Simulation summary

| formula | symmetry | case | theory | remark | ⟨ε⊥⟩ [%] |
|---|---|---|---|---|---|
| Ir₂Pd | I4/mmm, no. 139 | -3% [001] uniaxial strain | PBE | - | 1.008 |
| CdHgSSe | P3m1, no. 156 | -0.8% [0001] uniaxial strain | PBEsol | - | 0.257 |
| Co₂RhNiP₂ | P6̄2m, no. 189 | +2% [0001] uniaxial strain | PBE | - | -0.686 |
| LaMnFeGe2 | I-4m2 | +3% uniaxial strain along [110] | PBE | doubtful | -0.575 |